Simulation summary

SrPd2Sb(100) surface (space group Pnma, No. 62), 3.9 Å thick film | PBEsol | average DOS within approximately ±0.2 eV of the Fermi level: 0.853 states/eV per atom